DFT results

[rev-vdW-DF2] TS for F penetration into the Si/Ti-terminated TiSi(210) surface, axes b < c < a, 1.0 F atoms/nm², between its most stable site on the surface and that up to 2.15 Å deep: F z-coordinate relative to the top atoms of the clean slab (positive towards vacuum) = -1.16 Å, shortest d(F–Ti) = 2.00 Å, shortest d(F–Si) = 2.36 Å, F Bader charge = -0.87 e